DFT results

At the r2SCAN+rVV10 level, wurtzite Al0.67Sc0.33N doped with Zn on 6.25% of cation sites and charge-compensated by vacancies on 2.08% of the N sites (cell and ions relaxed to zero stress, single Al29Sc16Zn3N47 SQS cell) (remark: this method missed its lab check) shows an εxx^∞ (x ⊥ c) of 5.14 and a high-frequency dielectric constant parallel to the c axis of 5.42. According to HSE06 hybrid DFT, Sc-doped wurtzite AlN with Sc on 33.3% of cation sites (cell and ions relaxed to zero stress, single Al32Sc16N48 SQS cell) (remark: the same calculation in r2SCAN+rVV10 missed its lab check) has an εxx^∞ (x ⊥ c) of 4.73 and a high-frequency dielectric constant parallel to the c axis of 4.96. According to DFT-LDA, wurtzite GaN with La on 16.7% of the cation sites ((0001) film at +2% biaxial strain, one quasi-random Ga40La8N48 cell) (remark: the same calculation in r2SCAN+rVV10 missed its lab check) has an εxx^∞ (x ⊥ c) of 6.81 and a high-frequency dielectric constant parallel to the c axis of 6.75. According to r2SCAN+rVV10, Gd-doped wurtzite GaN with Gd on 16.7% of cation sites ((0001) film, equibiaxial strain -2%, one SQS realization, cell contents Ga40Gd8N48) (remark: this method missed its lab check) has an εxx^∞ (x ⊥ c) of 5.79 and a high-frequency dielectric constant parallel to the c axis of 6.01. According to GGA-PBEsol, wurtzite GaN with Ca on 16.7% of the cation sites and Si on 16.7% of the cation sites ((0001) film at -2% biaxial strain, one quasi-random Ga32Ca8Si8N48 cell) (remark: the same calculation in r2SCAN+rVV10 missed its lab check) has an εxx^∞ (x ⊥ c) of 5.72 and a high-frequency dielectric constant parallel to the c axis of 5.96. At the DFT-LDA level, wurtzite AlN with Zn on 16.7% of the cation sites and Ta on 8.33% of the cation sites (stress-free, one quasi-random Al36Zn8Ta4N48 cell) (remark: the same calculation in r2SCAN+rVV10 missed its lab check) shows an εxx^∞ (x ⊥ c) of 5.20 and a high-frequency dielectric constant parallel to the c axis of 5.53. At the HSE06 hybrid DFT level, Y-doped wurtzite Ga0.75Sc0.25N with Y on 16.7% of cation sites (cell and ions relaxed to zero stress, single Ga28Sc12Y8N48 SQS cell) (remark: the same calculation in r2SCAN+rVV10 missed its lab check) shows an εxx^∞ (x ⊥ c) of 5.51 and a high-frequency dielectric constant parallel to the c axis of 5.63. At the GGA-PBEsol level, wurtzite-type Al0.75Sc0.25N containing Ti at 12.5% of cation sites and charge-balancing cation vacancies at 4.17% of cation sites (cell and ions relaxed to zero stress, single Al28Sc12Ti6N48 SQS cell) (remark: the same calculation in r2SCAN+rVV10 missed its lab check) shows an εxx^∞ (x ⊥ c) of 5.92 and a high-frequency dielectric constant parallel to the c axis of 6.47. At the DFT-LDA level, Ga-doped wurtzite Al0.75Sc0.25N with Ga on 16.7% of cation sites ((0001) film, equibiaxial strain -2%, one SQS realization, cell contents Al28Sc12Ga8N48) (remark: the same calculation in r2SCAN+rVV10 missed its lab check) shows an εxx^∞ (x ⊥ c) of 5.31 and a high-frequency dielectric constant parallel to the c axis of 5.54. According to DFT-LDA, wurtzite AlN with In on 16.7% of the cation sites ((0001) film at +2% biaxial strain, one quasi-random Al40In8N48 cell) (remark: the same calculation in r2SCAN+rVV10 missed its lab check) has an εxx^∞ (x ⊥ c) of 4.95 and a high-frequency dielectric constant parallel to the c axis of 5.14. At the GGA-PBEsol level, wurtzite Ga0.75Sc0.25N with Al on 8.33% of the cation sites (stress-free, one quasi-random Ga32Sc12Al4N48 cell) (remark: the same calculation in r2SCAN+rVV10 missed its lab check) shows an εxx^∞ (x ⊥ c) of 6.03 and a high-frequency dielectric constant parallel to the c axis of 6.23. According to DFT-LDA, wurtzite AlN co-doped with 12.5% Mg and 12.5% Zr on the cation sublattice, with the dopants filling adjacent basal planes one after another (supercell of Al36Mg6Zr6N48, σij = 0 for all components) (remark: the same calculation in r2SCAN+rVV10 missed its lab check) has an εxx^∞ (x ⊥ c) of 5.24 and a high-frequency dielectric constant parallel to the c axis of 5.24. According to GGA-PBEsol, wurtzite GaN co-doped with Zn (8.33% of cation sites) and Ti (8.33% of cation sites) ((0001) film, equibiaxial strain 0%, one SQS realization, cell contents Ga40Zn4Ti4N48) (remark: the same calculation in r2SCAN+rVV10 missed its lab check) has an εxx^∞ (x ⊥ c) of 6.29 and a high-frequency dielectric constant parallel to the c axis of 6.67. According to HSE06 hybrid DFT, wurtzite AlN with Mg on 18.8% of the cation sites and compensating vacancies on 6.25% of the N sites (stress-free, one quasi-random Al39Mg9N45 cell) (remark: the same calculation in r2SCAN+rVV10 missed its lab check) has an εxx^∞ (x ⊥ c) of 4.22 and a high-frequency dielectric constant parallel to the c axis of 4.45. At the DFT-LDA level, wurtzite ZnO with S on 4.17% of the anion sites (stress-free, Zn48O46S2 cell) (remark: the same calculation in r2SCAN+rVV10 missed its lab check) shows an εxx^∞ (x ⊥ c) of 5.12 and a high-frequency dielectric constant parallel to the c axis of 5.23. According to DFT-LDA, Al0.75Sc0.25N (wurtzite), O content 12.5% of anion sites, compensating cation vacancies 4.17% of cation sites (cell and ions relaxed to zero stress, single Al34Sc12N42O6 SQS cell) (remark: the same calculation in r2SCAN+rVV10 missed its lab check) has an εxx^∞ (x ⊥ c) of 4.88 and a high-frequency dielectric constant parallel to the c axis of 5.06. At the GGA-PBEsol level, wurtzite AlN with Hf on 12.5% of the cation sites and compensating vacancies on 4.17% of the cation sites (stress-free, one quasi-random Al40Hf6N48 cell) (remark: the same calculation in r2SCAN+rVV10 missed its lab check) shows an εxx^∞ (x ⊥ c) of 4.98 and a high-frequency dielectric constant parallel to the c axis of 5.26. According to DFT-LDA, wurtzite AlN co-doped with Zn (16.7% of cation sites) and Ti (16.7% of cation sites) ((0001) film, equibiaxial strain -1%, one SQS realization, cell contents Al32Zn8Ti8N48) (remark: the same calculation in r2SCAN+rVV10 missed its lab check) has an εxx^∞ (x ⊥ c) of 5.73 and a high-frequency dielectric constant parallel to the c axis of 6.10. According to r2SCAN meta-GGA, wurtzite AlN doped with Be on 6.25% of cation sites and charge-compensated by vacancies on 2.08% of the N sites (cell and ions relaxed to zero stress, single Al45Be3N47 SQS cell) (remark: the same calculation in r2SCAN+rVV10 missed its lab check) has an εxx^∞ (x ⊥ c) of 4.21 and a high-frequency dielectric constant parallel to the c axis of 4.42. According to r2SCAN meta-GGA, Y-doped wurtzite AlN with Y on 33.3% of cation sites ((0001) film, equibiaxial strain -1%, one SQS realization, cell contents Al32Y16N48) (remark: the same calculation in r2SCAN+rVV10 missed its lab check) has an εxx^∞ (x ⊥ c) of 5.15 and a high-frequency dielectric constant parallel to the c axis of 5.23. At the DFT-LDA level, wurtzite Al0.75Sc0.25N co-doped with Zn (2.08% of cation sites) and Zr (2.08% of cation sites) (cell and ions relaxed to zero stress, single Al34Sc12ZrZnN48 SQS cell) (remark: the same calculation in r2SCAN+rVV10 missed its lab check) shows an εxx^∞ (x ⊥ c) of 5.28 and a high-frequency dielectric constant parallel to the c axis of 5.54. According to r2SCAN meta-GGA, wurtzite AlN co-doped with Zn (25% of cation sites) and Si (25% of cation sites) (cell and ions relaxed to zero stress, single Al24Zn12Si12N48 SQS cell) (remark: the same calculation in r2SCAN+rVV10 missed its lab check) has an εxx^∞ (x ⊥ c) of 4.59 and a high-frequency dielectric constant parallel to the c axis of 4.76. According to HSE06 hybrid DFT, wurtzite Al0.75Sc0.25N with Zn on 4.17% of the cation sites and Zr on 4.17% of the cation sites (stress-free, one quasi-random Al32Sc12Zr2Zn2N48 cell) (remark: the same calculation in r2SCAN+rVV10 missed its lab check) has an εxx^∞ (x ⊥ c) of 4.79 and a high-frequency dielectric constant parallel to the c axis of 5.01. At the r2SCAN+rVV10 level, wurtzite AlN with Zn on 8.33% of the cation sites and Hf on 8.33% of the cation sites ((0001) film at +1% biaxial strain, one quasi-random Al40Zn4Hf4N48 cell) (remark: this method missed its lab check) shows an εxx^∞ (x ⊥ c) of 4.63 and a high-frequency dielectric constant parallel to the c axis of 4.90. According to r2SCAN meta-GGA, wurtzite AlN co-doped with Mg (16.7% of cation sites) and Si (16.7% of cation sites) ((0001) film, equibiaxial strain +2%, one SQS realization, cell contents Al32Mg8Si8N48) (remark: the same calculation in r2SCAN+rVV10 missed its lab check) has an εxx^∞ (x ⊥ c) of 4.28 and a high-frequency dielectric constant parallel to the c axis of 4.42. At the GGA-PBEsol level, Lu-doped wurtzite AlN with Lu on 8.33% of cation sites ((0001) film, equibiaxial strain 0%, one SQS realization, cell contents Al44Lu4N48) (remark: the same calculation in r2SCAN+rVV10 missed its lab check) shows an εxx^∞ (x ⊥ c) of 4.80 and a high-frequency dielectric constant parallel to the c axis of 5.03. At the HSE06 hybrid DFT level, wurtzite-type ZnO with magnesium on 25% of the cation sites, filling adjoining basal planes sequentially (supercell of Zn36Mg12O48, σij = 0 for all components) (remark: the same calculation in r2SCAN+rVV10 missed its lab check) shows an εxx^∞ (x ⊥ c) of 3.46 and a high-frequency dielectric constant parallel to the c axis of 3.45. According to r2SCAN+rVV10, Mg-doped wurtzite ZnO with Mg on 50% of cation sites ((0001) film, equibiaxial strain -1%, one SQS realization, cell contents Zn24Mg24O48) (remark: this method missed its lab check) has an εxx^∞ (x ⊥ c) of 3.39 and a high-frequency dielectric constant parallel to the c axis of 3.48. According to HSE06 hybrid DFT, wurtzite AlN with Zn on 4.17% of the cation sites and Hf on 4.17% of the cation sites (stress-free, one quasi-random Al44Zn2Hf2N48 cell) (remark: the same calculation in r2SCAN+rVV10 missed its lab check) has an εxx^∞ (x ⊥ c) of 4.29 and a high-frequency dielectric constant parallel to the c axis of 4.50. According to DFT-LDA, wurtzite AlN with Mg on 25% of the cation sites and Ta on 12.5% of the cation sites ((0001) film at +2% biaxial strain, one quasi-random Al30Mg12Ta6N48 cell) (remark: the same calculation in r2SCAN+rVV10 missed its lab check) has an εxx^∞ (x ⊥ c) of 5.17 and a high-frequency dielectric constant parallel to the c axis of 5.65. At the r2SCAN+rVV10 level, wurtzite ZnO co-doped with Li (16.7% of cation sites) and In (16.7% of cation sites) (cell and ions relaxed to zero stress, single Zn32Li8In8O48 SQS cell) (remark: this method missed its lab check) shows an εxx^∞ (x ⊥ c) of 4.47 and a high-frequency dielectric constant parallel to the c axis of 4.58. At the DFT-LDA level, Y-doped wurtzite GaN with Y on 33.3% of cation sites ((0001) film, equibiaxial strain -2%, one SQS realization, cell contents Ga32Y16N48) (remark: the same calculation in r2SCAN+rVV10 missed its lab check) shows an εxx^∞ (x ⊥ c) of 6.44 and a high-frequency dielectric constant parallel to the c axis of 6.53.